Calculated properties

the (-113) twin boundary in monoclinic HfO2 | PBEsol (remark: from thin grains and few k-points, so it can be tenths of an eV off; may depend on the cell's size) | highest occupied level relative to the bulk valence band maximum: 0.21 eV | lowest empty level relative to the bulk conduction band minimum: 0.18 eV
Σ13 (320)[001] symmetric tilt grain boundary in rutile TiO2 | r²SCAN (remark: from thin grains and few k-points, so it can be tenths of an eV off; the two grains' band edges are offset, which narrows the gap; may depend on the cell's size) | highest occupied level relative to the bulk valence band maximum: -0.20 eV | lowest empty level relative to the bulk conduction band minimum: -0.23 eV
the Σ77 (645)[11-2] symmetric tilt grain boundary in diamond-cubic Si | PBEsol (remark: from thin grains and few k-points, so it can be tenths of an eV off; may depend on the cell's size) | highest occupied level relative to the bulk valence band maximum: -0.01 eV | lowest empty level relative to the bulk conduction band minimum: 0.06 eV
(102) twin interface in monoclinic ZrO₂ | PBEsol (remark: from thin grains and few k-points, so it can be tenths of an eV off) | highest occupied level relative to the bulk valence band maximum: -0.05 eV | lowest empty level relative to the bulk conduction band minimum: 0.15 eV
Σ5 (310)[001] symmetric tilt grain boundary in rock-salt MgO | r²SCAN (remark: from thin grains and few k-points, so it can be tenths of an eV off) | highest occupied level relative to the bulk valence band maximum: 0.02 eV | lowest empty level relative to the bulk conduction band minimum: -1.54 eV
(321) twin boundary in rutile SnO2 | PBEsol (remark: from thin grains and few k-points, so it can be tenths of an eV off) | highest occupied level relative to the bulk valence band maximum: 0.12 eV | lowest empty level relative to the bulk conduction band minimum: -0.18 eV
Σ13 (431)[-111] symmetric tilt grain boundary in diamond-cubic C | r²SCAN (remark: from thin grains and few k-points, so it can be tenths of an eV off; the cell has a built-in field) | highest occupied level relative to the bulk valence band maximum: -0.15 eV | lowest empty level relative to the bulk conduction band minimum: -0.18 eV